Calculated properties

Formula, Symmetry, System, Method, c-axis lattice parameter [Å], Crystallographic density D_x [g/cc], Mean nearest-neighbor separation [Å], Minimum first-shell distance around C [Å], First-shell C bond distance (max.) [Å], Mean transverse strain ε_trans [%]
ZrVC2, R-3m, -2.4% uniaxial strain along [11-20], PBE, 15.43, 6.391, 2.163, 2.121, 2.305, 0.547